Computed values

Sc₂CoSi₂ [C2/m]; DFT (r2SCAN); μ_0M 0.015 T; spin polarization at the Fermi level -28 %
Ti7GaN2 [Fm-3m]; DFT (r2SCAN); μ_0M 0.13 T; spin polarization at the Fermi level -51 %
Zn2NiSeO6 [C2/c]; r²SCAN+U; μ_0M 0.22 T
Y₆C₃Te₂ [C2/m]; DFT (r2SCAN); μ_0M 0.056 T; spin polarization at the Fermi level -14 %
YSc5In2 [Pbam]; DFT (r2SCAN); μ_0M 0.23 T; spin polarization at the Fermi level 72 %
Sc₈SbTe₃ [Pm]; DFT (r2SCAN); μ_0M 0.039 T; spin polarization at the Fermi level 11 %
TaNi₉In₂ [P4/mmm]; DFT (r2SCAN); μ_0M 0.056 T; spin polarization at the Fermi level -73 %
CrRhSnO6 [P42nm]; r²SCAN+U; μ_0M 0.12 T; spin polarization at the Fermi level 100 %
LiPaZrS₄ [Imma]; DFT (r2SCAN); μ_0M 0.13 T; spin polarization at the Fermi level 62 %
Rb₂WF₇ [Pmn2₁]; r²SCAN+U; μ_0M 0.064 T
Na₂PuBr₅ [Cmcm]; r²SCAN+U; μ_0M 0.20 T
KV6O11 [P21]; r²SCAN+U; μ_0M 0.55 T